DFT results

## Sn2GeSiO8 (C2/m)
PBEsol results
average volume per atom: 10.4 Å3/atom

## L21 AlPd<sub>2</sub>Zr, +3% biaxial strain in the (001) plane
PBEsol results
lowest zone-center optical phonon frequency (negative if imaginary): 60.32 1/cm

## CuRh<sub>2</sub>Ir<sub>2</sub> (Cm), at 10 GPa
r2SCAN results
length of lattice vector a: 8.365 angstrom
lattice constant b: 3.744 angstrom
cell length c: 5.918 angstrom
calculated density: 16.55 g/cm^3
average nearest-neighbor distance ⟨d<sub>NN</sub>⟩: 2.628 angstrom
minimum first-shell distance around Cu: 2.625 angstrom

## TlK<sub>2</sub>AsCl<sub>6</sub> (R3), +1.6% biaxial strain in the (11-20) plane
r2SCAN results
remark: without LO-TO splitting
top zone-centre optical mode: 255 1/cm

## In<sub>2</sub>KCsO<sub>2</sub> (Cm), +2.4% shear strain between [001] and [010]
HISS results
computed E<sub>g</sub> (direct): 2.092 eV
strain energy: 0.793 meV per atom
shear stress component: 0.405 GPa

## GaIn<sub>3</sub>PAs<sub>3</sub> (Amm2)
HSE06 results
lowest zone-center optical phonon frequency (negative if imaginary): 45.49 1/cm

## RbScO<sub>2</sub> (R-3m)
HSE06 results
computed band gap: 2.19 eV

## GaLa<sub>2</sub>Si<sub>3</sub> (C2)
r2SCAN results
average volume per atom: 22.2 Å3/atom

## 4H-germanium, -2.4% uniaxial strain along [11-20]
GFN1-xTB (tight binding) results
strain energy: 4.207 meV per atom
σ (uniaxial, tension positive): -2.373 GPa

## MgCdAl4O8 (F-43m)
RPA@r2SCAN results
ΔH<sub>f</sub>: -3.05 eV atom⁻¹

## Bi<sub>3</sub>Sb<sub>3</sub>WO<sub>12</sub> (R3)
MACE-MPA-0 (machine-learned potential) results
isotropic aggregate V<sub>S</sub>: 1.562 km/s
θ<sub>D</sub> from the mean sound velocity: 203.6 K

## ZrNb2CN2 (I4/mmm)
GAM results
mean density of states in a window of roughly ±0.2 eV centred on E<sub>F</sub>: 0.382 states/eV per atom

## OsP<sub>4</sub> (osmium tetraphosphide) (C222<sub>1</sub>)
SevenNet-0 (machine-learned potential) results
remark: without LO-TO splitting
top zone-centre optical mode: 372 1/cm

## Ag3TaSSe3 (R3m), -1.5% biaxial strain in the (0001) plane
r2SCAN+D3(BJ)-ATM+SOC results
strain energy: 1.106 meV per atom
mean biaxial stress (tension positive): -0.411 GPa

## TlMgP (P4/nmm)
PET-OMAD-S (machine-learned potential) results
remark: doubtful: the cell is unstable against strain in DFT
elastic constant C<sub>11</sub>: 65.90 GPa
elastic constant C<sub>12</sub>: 28.08 GPa
elastic constant C<sub>13</sub>: 33.47 GPa
elastic constant C<sub>33</sub>: 44.35 GPa
elastic constant C<sub>44</sub>: -9.52 GPa

## Ga<sub>7</sub>As<sub>6</sub>N (I-4m2)
r2SCAN results
lowest zone-center optical phonon frequency (negative if imaginary): 49.64 1/cm
lattice thermal conductivity at room temperature, averaged over x, y and z: 7.047 W/(m·K)
lattice thermal conductivity perpendicular to the c axis at room temperature: 8.076 W/(m·K)
average lattice thermal conductivity of the isotopically pure crystal at room temperature: 7.099 W/(m·K)